{"formula": "sodium indium sulfide (NaInS2)", "sg": "No. 160", "xc": "r2SCAN", "electron effective mass m* [mₑ]": 0.53}